compound  case  method  share of the named motion in the band [%]
hydroxylated (101) face of α-cristobalite SiO₂ with 4.9 OH nm⁻² present as single silanols  band of the bend of OH bonded to Hf (mixed with the Hf-O stretch of OH bonded to Hf; torsion of OH bonded to Si; the lower in wavenumber of 2 such; one mode per cell) at the reacting site before the step O-HfCl(OH)2* + H2O → O-Hf(OH)3* + HCl (earlier: HfCl4 binds at O-H and loses Cl as HCl, then H2O replaces the grafted group's Cl with OH, releasing HCl (twice)), cell area 1.6 nm²  r2SCAN+rVV10  59